First-principles data

[r²SCAN molecular dynamics] initially bare Al(111), then modified (added H: 4.8 per nm²), recoil ejection of AlH from the surface, kick along the outward normal to the group AlH as a whole, which has 3 Al-Al and 2 Al-H bonds to the surface and whose Al lies 1.49 Å below the highest atom, 0.83 nm² cell at 0 K (remark: this method missed its lab check on differences between elements' cohesive energies): threshold energy for recoil ejection of Al in the form of AlH3 = 1.69 eV
[r²SCAN molecular dynamics] a-HfO2, initially bare, after adding HBr at 10.0 nm⁻², recoil ejection of H3O from the surface, kick along the outward normal to the group H3O as a whole, which has no covalent bonds to the surface and whose O lies 1.36 Å below the highest atom, 1.19 nm² cell at 0 K (remark: not checked against measurements; it's an ion on the surface but leaves neutral, so this includes moving an electron; it passes close to another atom; a learned potential made the glass; the threshold for a recoil of one of its atoms alone could be quite different): threshold recoil energy = 6.00 eV, minimum recoil energy for ejection over the removal energy at frozen geometry = 1.10
[r²SCAN molecular dynamics] clean Cu(110) + 1.4 H/nm², recoil ejection of CuH from the surface, kick along the outward normal to the group CuH as a whole with ligands that it shared with its neighbours, which has 7 Cu-Cu and 2 H-Cu bonds to the surface and whose Cu lies 0.51 Å below the highest atom, 0.72 nm² cell at 0 K (remark: this method missed its lab check on differences between elements' cohesive energies): threshold recoil energy = 4.66 eV, minimum recoil energy for ejection over the removal energy at frozen geometry = 1.09